cubic barium fluoride (111) on top of cubic tantalum carbide (100)
functional: r²SCAN+rVV10
remark: this method missed its lab check
film k-value (static, out-of-plane): 7.43

silicon (111) covered by hafnium monosilicide, with interfacial Li
functional: r2SCAN
areal energy density of the interface: 0.97 J m-2

Fm-3m TiN(100) on P4/nmm NdSF(001)
functional: r²SCAN+rVV10
remark: this method failed a lab check: work of separation
ideal work of separation: 0.68 J m-2

gallium nitride/amorphous La0.6Hf0.4O1.7 interface
functional: r2SCAN
remark: a learned potential made the glass
density of the insulating layer: 7.207 g/cm³
insulator's high-frequency relative permittivity ε∞: 4.134

iridium (001) on top of Sn-terminated strontium stannate (010)
functional: r²SCAN+rVV10
remark: this method failed a lab check: a work of adhesion's change between two substrates
ideal work of separation: 2.37 J m-2
metal–substrate work of adhesion Wa (not exceeding 2σ_metal): 2.37 J m-2
Young–Dupré contact angle: 109 deg

Rh(111) on HfO2(−111) (baddeleyite structure)
functional: r²SCAN+rVV10
remark: this method failed a lab check: a work of adhesion's change between two substrates
ideal work of separation: 1.47 J m-2
metal–substrate work of adhesion Wa (not exceeding 2σ_metal): 1.47 J m-2
Young–Dupré contact angle: 117 deg

tetragonal magnesium fluoride (100) on top of cubic titanium carbide (100)
functional: r²SCAN+rVV10
remark: this method missed its lab check
bulk-crystal DC dielectric constant of the film material in the thickness direction: 5.29
surface-normal component of the film material's bulk electronic dielectric tensor: 1.96

cadmium selenide (000-1) covered by tungsten diphosphide
functional: r2SCAN
areal energy density of the interface: 1.44 J m-2

silicon (001) covered by YGa6
functional: r2SCAN
areal energy density of the interface: 0.54 J m-2

tetragonal iron platinum (101) on top of hexagonal tantalum diboride (0001)
functional: r²SCAN+rVV10
ideal work of separation: 5.12 J m-2
shortest film–substrate distance: 2.57 angstrom
ΔΦ (FePt relative to TaB2): -0.05 eV

BaTiO3/Ba0.5Ca0.5HfO3 on Ba0.5Ca0.5HfO3(001)
functional: a dielectric-dependent hybrid+SOC
barrier height for holes going from BaTiO3 to Ba0.5Ca0.5HfO3: 0.804 eV
computed Eg(BaTiO3): 3.048 eV
computed Eg(Ba0.5Ca0.5HfO3): 6.051 eV

tetragonal trinickel phosphide (100) deposited on monoclinic boron carbide (010)
functional: r²SCAN+rVV10 with HSE06 band edges
remark: this method failed a lab check: a barrier's change between two metals on one substrate
n-type Schottky barrier height: 2.39 eV
p-type Schottky barrier height: 1.39 eV

orthorhombic copper diselenide (001) on top of trigonal CaZn2P2 (10-11)
functional: r²SCAN+rVV10
remark: this method failed a lab check: work of separation
ideal work of separation: 0.70 J m-2

tetragonal diplatinum silicide (112) on top of cubic ScAuSn (110)
functional: r²SCAN+rVV10
shortest film–substrate distance: 2.55 angstrom
dipole potential step across the interface: 1.17 eV

CaGe0.5Hf0.5O3/sodium tantalate (substrate: CaGe0.5Hf0.5O3(001))
functional: a dielectric-dependent hybrid+SOC
remark: this method failed a lab check: barrier for electrons
barrier height for electrons going from CaGe0.5Hf0.5O3 to NaTaO3: -2.458 eV

crystalline W3Tc electrode on amorphous hafnium oxide, interfacial oxygen 2 nm⁻²
functional: r2SCAN
remark: a learned potential made the glass; this method failed its lab check
Φm,eff: 4.062 eV

P-3m1 Sb2Te(0001) on Pmna PdP2O6(210)
functional: r²SCAN+rVV10
remark: this method failed a lab check: work of separation
ideal work of separation: 0.83 J m-2

α-Co2Si (001) deposited on cubic ruthenium monosilicide (100)
functional: r²SCAN+rVV10 with HSE06 band edges
remark: this method failed a lab check: a barrier's change between two metals on one substrate
n-type Schottky barrier height: 0.43 eV
p-type Schottky barrier height: 0.27 eV

aluminum antimonide (001) covered by Ti2Cu3
functional: r2SCAN
areal energy density of the interface: 0.43 J m-2

tetragonal MgAs4 (100) on top of tetragonal barium titanate (110)
functional: r²SCAN+rVV10
ideal work of separation: 0.78 J m-2
shortest film–substrate distance: 1.86 angstrom
dipole potential step across the interface: 0.86 eV

rhombohedral RbDyS2 (10-14) on top of half-Heusler YNiSb (110)
functional: r²SCAN+rVV10 with HSE06 band edges
remark: 4f levels left out
barrier height for holes going from RbDyS2 to YNiSb: -2.41 eV
barrier height for electrons going from YNiSb to RbDyS2: 0.33 eV

cubic tantalum nitride (100) deposited on cubic cesium tellurium bromide (100)
functional: r²SCAN+rVV10 with HSE06 band edges
remark: this method failed a lab check: a barrier's change between two metals on one substrate
n-type Schottky barrier height: 0.88 eV
p-type Schottky barrier height: 1.56 eV

AlGaN2 (0001) covered by Pt3Si
functional: r²SCAN with HSE06 band edges
remark: this method failed its lab check
n-type Schottky barrier height: 2.26 eV
p-type Schottky barrier height: 1.92 eV

beryllium substituted for germanium or silicon at the interface of Si0.5Ge0.5 grown on Si(111), 1.95×10¹⁴ per cm²
functional: r2SCAN
remark: the alloy is an ordered stand-in
energy on the substitutional site in the interior of Si relative to the main interface site: 0.57 eV
relative energy ΔE (Si site, Si atomic layer 6, main interface site = 0): 0.57 eV
solute energy relative to the main interface site (Si site, third atomic layer on the Si side): 0.53 eV
energy change on moving the impurity from the main interface site to a substitutional site in the first silicon atomic layer: 0.32 eV
energy with respect to the main interfacial site when replacing silicon in the first atomic layer of Si0.5Ge0.5: 0.04 eV
energy for Ge-site substitution in the second Si0.5Ge0.5 atomic layer with respect to the main interfacial site: 0.08 eV